At the PBE0-D3(BJ)//ωB97X-D3(BJ) level, the gas-phase dissociative ionization e⁻ + Ta(NtBu)H2 → Ta(NtBu)H⁺ + H + 2 e⁻ (remark: not checked against measurements) shows a thermochemical threshold energy at 0 K of 9.75 eV.

According to r2SCAN with semicore states, an O atom (bonded to 2 In and 1 Ga at 1.85 to 2.09 Å) in non-crystalline In-Ga oxide of metal composition In:Ga = 1:2 (defect-free, quenched sample 2) (remark: such values missed their lab check; a learned potential made the glass) has a quadrupole coupling C_Q of ¹⁷O of 6.37 MHz.

At the r2SCAN+rVV10 level, W single atom on free-standing 1L 1H-MoS2 with an opposite-face S divacancy at minimum separation, at 2% biaxial tensile strain (where it lands) (remark: this method missed its lab check) shows a distance from the sheet's mid-plane of 1.41 Å.

According to ωB97M(2)//PBE0-D3(BJ), the gas-phase reaction Zr(CH2Ph)Cl3 → ZrCl3 + CH2Ph (remark: not checked against measurements) has a bond dissociation enthalpy at 298 K of 268.2 kJ/mol.

According to ωB97M-V//ωB97X-D3(BJ), the ionizing electron–HSCH2CH2SH collision yielding a rearranged CH2CH2SH cation, neutral SH and 2 free electrons in the gas phase (parent molecule: 1,2-ethanedithiol) (remark: not checked against measurements) has a thermochemical threshold energy at 0 K of 9.79 eV.

At the r2SCAN + Boltzmann transport with a constant mean free path level, Pt5SnP (P4/mmm, no. 123) (r2SCAN structure) (remark: this method missed its lab check; the lattice has imaginary phonons at 295 K in one or more functionals; a component's sign depends on the scattering that is assumed) shows an ordinary weak-field Hall coefficient at 295 K (negative if electron-like) (field along a) of -2.24 ×10⁻¹⁰ m³/C, an ordinary weak-field Hall coefficient at 295 K (negative if electron-like) (field along c) of -3.90 ×10⁻¹⁰ m³/C and an ordinary weak-field Hall coefficient at 295 K (negative if electron-like) (averaged over directions) of -2.79 ×10⁻¹⁰ m³/C.

According to ωB97M-V//ωB97X-D3(BJ), the gas-phase dissociation GeMe3(tBu) → GeMe2(tBu) + CH3 (remark: not checked against measurements) has a bond dissociation energy at 0 K of 3.44 eV.

According to transition-state theory with Eckart tunneling on ωB97M-V//ωB97X-D3(BJ), the gas-phase silylation reaction SiH2Cl2 + Si2Cl6 → SiHCl2SiCl3 + SiHCl3 (remark: not checked against measurements) has a log10 of the reaction probability per collision (100 °C, high-pressure limit) of -44.2, a log10 of the reaction probability per collision (200 °C, high-pressure limit) of -36.1, a log10 of the reaction probability per collision (300 °C, high-pressure limit) of -30.8 and a log10 of the reaction probability per collision (400 °C, high-pressure limit) of -27.1.

According to rev-vdW-DF2//r2SCAN+rVV10, the reaction Al* + 3 HCl(g) + TMEDA(g) → Al vacancy holding 3 H + AlCl3(TMEDA)(g) (TMEDA = tetramethylethylenediamine) at a top Al atom (originally bonded to 3 O) on bare amorphous Al2O3 (1.11 nm² cell) (remark: not checked against measurements; one patch of a glass that a learned potential made) has an overall reaction energy per atom removed of -3.60 eV.

At the PBE0-D3(BJ)//ωB97X-D3(BJ) level, the splitting of a free HfHCl molecule into neutral HfCl and H fragments (remark: not checked against measurements) shows a bond dissociation energy at 0 K of 2.87 eV.

At the PBEsol ΔSCF on r2SCAN+rVV10 geometries level, a Cl atom (bonded to 3 Ru of the surface; one of 2 alike) of the adsorbed product of the step TiCl3* → TiCl2* + Cl* (earlier: TiCl4 dissociates at its bond to Cl) on clean (0001) surface of ruthenium (coverage 0.99 per nm²) (remark: not checked against measurements; the product may have lower forms) shows a core-level Cl 2p3/2 binding-energy shift (relative to Cl bonded to Ti in gaseous TiCl4, after adding the adsorbate-free surface's work function) of -1.88 eV.

At the RPBE//rev-vdW-DF2 level, cyclo[CH2CH2CH2CH2CH2CH] adsorbed on Si-terminated C49-TiSi2(021) (axes a < c < b) (remark: the same calculation in rev-vdW-DF2 missed its lab check) shows a formation energy (against CH4(g) and H2(g)) of 5.39 eV.

According to HISS, the molecular H2 interstitial defect in amorphous InZnO (In/Zn = 1/1) (mean over sites beside voids) (remark: a learned potential made the glass; not checked against measurements) has a lowest single-hop barrier (charge 0, from H2 to one H on metal and a hydroxyl) of 0.51 eV and a lowest single-hop barrier (charge 0, H2 moves to another place) of 1.07 eV.

According to LAK on r2SCAN geometries, an In atom (bonded to 5 O; to 6 O without the defect; 2.52 Å from the defect) at interstitial H (charge +1; as a hydroxyl; nearest metals In at 2.5 Å, In at 2.6 Å, In at 2.7 Å, In at 2.7 Å and In at 2.7 Å) in In2O3 (amorphous) (remark: such values missed their lab check, which had only other elements; a learned potential made the glass) has a quadrupole coupling C_Q of ¹¹⁵In of 184 MHz.

According to LAK on r2SCAN geometries, an O atom (bonded to 1 In and 2 Ga; 3.13 Å from the defect) at an O vacancy (charge +2; the missing O was bonded to 1 Ga and 2 Zn; nearest metals Zn at 2.3 Å, Ga at 2.3 Å, Ga at 3.0 Å, Zn at 3.2 Å and Ga at 3.8 Å) in amorphous InGaZnO4 of low density (5.53 g/cm³) (remark: such values missed their lab check; a learned potential made the glass; includes a lasting rearrangement of the glass) has a quadrupole coupling C_Q of ¹⁷O of 4.67 MHz.

At the transition-state theory on HSE06-D3(BJ)//r2SCAN+rVV10 with a ωB97M-V cluster correction level, the etch step (*Si)(*SiH)2Si(OH) + HF(g) → (*Si)(*SiH)SiF(OH) + *SiH2 (HF breaking the Si-Si chain bond) on Si(110), with one H on each top Si atom (1.25 nm² cell) (remark: r2SCAN+rVV10 missed its lab check on barriers) shows a log10 of the rate of crossing the barrier in s⁻¹ (from the gas at 1 Torr, per free site, 25 °C) of -24.0, a log10 of the rate of crossing the barrier in s⁻¹ (from the gas at 1 Torr, per free site, 250 °C) of -12.5, a log10 of the rate of crossing the barrier in s⁻¹ (from the gas at 1 Torr, per free site, 600 °C) of -6.3, a log10 of the rate constant of crossing the barrier in s⁻¹ (from the adsorbed state, 25 °C) of -21.0, a log10 of the rate constant of crossing the barrier in s⁻¹ (from the adsorbed state, 250 °C) of -6.9 and a log10 of the rate constant of crossing the barrier in s⁻¹ (from the adsorbed state, 600 °C) of 0.6.